{"compound": "Co2Cu5", "space_group": "I4/mmm", "method": "r2SCAN+rVV10", "near-Fermi-level density of states (DOS, window half-width ≈ 0.2 eV) [states/eV per atom]": 0.434, "electron spin polarization in an energy window around EF [%]": -38.56, "maximum spin magnetic moment on a single atom [Bohr magnetons]": 1.899}
{"compound": "La3In2Ga2", "space_group": "C2/m", "system": "(010) surface, 6.2 Å film", "method": "optB88-vdW", "near-Fermi-level density of states (DOS, window half-width ≈ 0.2 eV) [states/eV per atom]": 0.968}
{"compound": "WC-type RuB", "system": "(11-20) facet, 9.9-Å-thick slab", "method": "WC", "near-Fermi-level density of states (DOS, window half-width ≈ 0.2 eV) [states/eV per atom]": 0.467}
{"compound": "Au2Ga5", "system": "(001) film, about 10 Å thick (on the ordered crystal's own axes), with Cu for the outermost Au", "method": "r2SCAN", "remark": "doubtful", "near-Fermi-level density of states (DOS, window half-width ≈ 0.2 eV) [states/eV per atom]": 0.271}
{"compound": "Au3Sb2", "space_group": "Ibam, No. 72", "system": "(0 1 0) facet, 17.0-Å-thick slab", "method": "r2SCAN", "near-Fermi-level density of states (DOS, window half-width ≈ 0.2 eV) [states/eV per atom]": 0.427}
{"compound": "YIr3", "space_group": "C2/m, No. 12", "system": "(1 0 0) facet, 12.9-Å-thick slab", "method": "vdW-DF-cx", "near-Fermi-level density of states (DOS, window half-width ≈ 0.2 eV) [states/eV per atom]": 0.966}
{"compound": "Sc3Pd2Zn3", "space_group": "P-62m, No. 189", "method": "r2SCAN", "near-Fermi-level density of states (DOS, window half-width ≈ 0.2 eV) [states/eV per atom]": 0.593}
{"compound": "LaScNi2Ga2", "space_group": "P-3m1, No. 164", "system": "(10-10) facet, 3.7-Å-thick slab", "method": "SOGGA", "near-Fermi-level density of states (DOS, window half-width ≈ 0.2 eV) [states/eV per atom]": 0.955}
{"compound": "Sc2AgGa2", "space_group": "P4/mbm, No. 127", "system": "(1 0 0) facet, 6.7-Å-thick slab", "method": "HSE06", "near-Fermi-level density of states (DOS, window half-width ≈ 0.2 eV) [states/eV per atom]": 0.734}
{"compound": "Zr4AsN2S", "space_group": "P-6m2, No. 187", "system": "(11-20) facet, 8.4-Å-thick slab", "method": "vdW-DF2", "near-Fermi-level density of states (DOS, window half-width ≈ 0.2 eV) [states/eV per atom]": 0.539}
{"compound": "IrSi", "space_group": "P2_1/c, No. 14", "system": "(1 0 0) facet, 12.6-Å-thick slab", "method": "PBEsol", "near-Fermi-level density of states (DOS, window half-width ≈ 0.2 eV) [states/eV per atom]": 0.422}
{"compound": "CaAg2In", "space_group": "Fm-3m, No. 225", "method": "r2SCAN", "near-Fermi-level density of states (DOS, window half-width ≈ 0.2 eV) [states/eV per atom]": 0.414, "mean carrier speed at the Fermi energy [10⁵ m/s]": 8.418}
{"compound": "La3Ru2Cu4", "space_group": "C2/m, No. 12", "method": "optB86b-vdW", "near-Fermi-level density of states (DOS, window half-width ≈ 0.2 eV) [states/eV per atom]": 0.641}
{"compound": "V5Co", "space_group": "Cmmm, No. 65", "system": "(0 1 0) facet, 6.1-Å-thick slab", "method": "LDA", "near-Fermi-level density of states (DOS, window half-width ≈ 0.2 eV) [states/eV per atom]": 1.567}
{"compound": "NbW3S8", "space_group": "Pm, No. 6", "system": "atomically thin sheet, 2-layer slab", "method": "LDA", "near-Fermi-level density of states (DOS, window half-width ≈ 0.2 eV) [states/eV per atom]": 0.305}
{"compound": "TaNb6Mo2", "space_group": "C2/m", "method": "MS1", "near-Fermi-level density of states (DOS, window half-width ≈ 0.2 eV) [states/eV per atom]": 1.057}
{"compound": "NbRu5", "space_group": "Cmmm, No. 65", "system": "(1 0 0) facet, 7.6-Å-thick slab", "method": "r2SCAN", "remark": "doubtful: the average over energy may be far from the value at the Fermi level itself, and can even change the other way", "near-Fermi-level density of states (DOS, window half-width ≈ 0.2 eV) [states/eV per atom]": 1.338}
{"compound": "Mn2Rh6B", "space_group": "Fm-3m, No. 225", "method": "PBEsol", "near-Fermi-level density of states (DOS, window half-width ≈ 0.2 eV) [states/eV per atom]": 1.109, "electron spin polarization in an energy window around EF [%]": 56.88, "GH [GPa]": 105.9, "polycrystalline Young's modulus (Hill) [GPa]": 275.9, "C11 [GPa]": 365.0, "C12 [GPa]": 167.6}
{"compound": "LaNiGa", "space_group": "P6_3/mmc, No. 194", "system": "(11-20) facet, 8.5-Å-thick slab", "method": "r2SCAN", "near-Fermi-level density of states (DOS, window half-width ≈ 0.2 eV) [states/eV per atom]": 0.805}
{"compound": "ZrPt4Pd", "space_group": "Cmcm, No. 63", "system": "(0 1 0) facet, 17.8-Å-thick slab", "method": "PBEsol", "near-Fermi-level density of states (DOS, window half-width ≈ 0.2 eV) [states/eV per atom]": 0.733}
{"compound": "W7Cr6", "space_group": "R-3m, No. 166", "system": "(10-11) facet, 12.4-Å-thick slab", "method": "LDA", "near-Fermi-level density of states (DOS, window half-width ≈ 0.2 eV) [states/eV per atom]": 1.044}
{"compound": "TiNi4Al5", "space_group": "P4/mmm", "system": "(110) surface, 4.0 Å film", "method": "r2SCAN", "near-Fermi-level density of states (DOS, window half-width ≈ 0.2 eV) [states/eV per atom]": 0.549, "electron spin polarization in an energy window around EF [%]": 9.89, "maximum spin magnetic moment on a single atom [Bohr magnetons]": 0.802}
{"compound": "AlB2", "system": "thin (11-20)-oriented layer, with a thickness of about 8 Å", "method": "r2SCAN", "near-Fermi-level density of states (DOS, window half-width ≈ 0.2 eV) [states/eV per atom]": 0.179}
{"compound": "KRhF6", "space_group": "R-3m, No. 166", "system": "(11-20) facet, 7.5-Å-thick slab", "method": "PBEsol", "near-Fermi-level density of states (DOS, window half-width ≈ 0.2 eV) [states/eV per atom]": 0.931, "electron spin polarization in an energy window around EF [%]": -100, "maximum spin magnetic moment on a single atom [Bohr magnetons]": 0.920}
{"compound": "IrRhGe4", "space_group": "I4_1/amd, No. 141", "system": "(1 1 0) facet, 6.2-Å-thick slab", "method": "PBEsol", "near-Fermi-level density of states (DOS, window half-width ≈ 0.2 eV) [states/eV per atom]": 0.505}
{"compound": "Zr2BN", "space_group": "Cmcm, No. 63", "method": "r2SCAN+SOC", "near-Fermi-level density of states (DOS, window half-width ≈ 0.2 eV) [states/eV per atom]": 0.279}
{"compound": "NbCuSn", "space_group": "Pnma, No. 62", "system": "(0 1 0) facet, 5.8-Å-thick slab", "method": "r2SCAN", "near-Fermi-level density of states (DOS, window half-width ≈ 0.2 eV) [states/eV per atom]": 0.551}
{"compound": "Nb5WMn4", "space_group": "P4/mmm", "method": "HSE06", "near-Fermi-level density of states (DOS, window half-width ≈ 0.2 eV) [states/eV per atom]": 0.384}
{"compound": "B1 TaC", "method": "r2SCAN", "near-Fermi-level density of states (DOS, window half-width ≈ 0.2 eV) [states/eV per atom]": 0.296, "mean carrier speed at the Fermi energy [10⁵ m/s]": 10.17}
{"compound": "Co2Ni2Cu3", "space_group": "R-3m, No. 166", "system": "(0001) facet, 14.3-Å-thick slab", "method": "r2SCAN", "near-Fermi-level density of states (DOS, window half-width ≈ 0.2 eV) [states/eV per atom]": 0.629, "electron spin polarization in an energy window around EF [%]": -53.60, "maximum spin magnetic moment on a single atom [Bohr magnetons]": 1.994}
{"compound": "HfIrCoAl", "space_group": "F-43m, No. 216", "system": "(1 1 0) facet, 6.5-Å-thick slab", "method": "LDA", "near-Fermi-level density of states (DOS, window half-width ≈ 0.2 eV) [states/eV per atom]": 0.659, "maximum spin magnetic moment on a single atom [Bohr magnetons]": 0.000}
{"compound": "BaCo2Ga5", "space_group": "Immm, No. 71", "method": "r2SCAN+rVV10", "near-Fermi-level density of states (DOS, window half-width ≈ 0.2 eV) [states/eV per atom]": 0.518}